DFT results

Crystal	System	Method	Remark	Quadrupole coupling C_Q of ⁶⁷Zn [MHz]	Field-gradient asymmetry η
reduced-density amorphous InGaZnO4 (ρ = 4.75 g cm⁻³)	Zn atom (bonded to 4 O; to 3 O without the defect; 3.18 Å from the defect) at an O vacancy holding one H (charge +1; as H on metal; the missing O was bonded to 1 In and 2 Ga; nearest metals In at 2.0 Å, Ga at 2.7 Å, Ga at 2.9 Å, Zn at 3.2 Å and Zn at 3.3 Å)	r2SCAN	such values missed their lab check; a learned potential made the glass; includes a lasting rearrangement of the glass	32.1	0.05